We ran r²SCAN+rVV10 on a surface Al atom (bonded to 3 N; 2.0 Å below the adsorbate-free surface's top heavy atom) beside intact adsorbed MoO2Cl2 on F-covered AlN(0001) (3 F per 4 topmost Al) (coverage = 1.00/nm2) (remark: the slab has an unscreened polarization field; a bond of the surface opens) and found that its Al-N bond length (min) is 1.82 angstrom and its longest Al-N bond distance is 1.83 angstrom.